{"formula": "ordered In0.125Ga0.625Al0.25P", "sg": "Cm, monoclinic", "xc": "PBEsol", "direction-averaged hole mass m_h (harmonic mean) [m₀]": 0.301}
{"formula": "TaBiPb2O6", "sg": "Amm2, orthorhombic", "xc": "r2SCAN+rVV10", "direction-averaged hole mass m_h (harmonic mean) [m₀]": 0.619}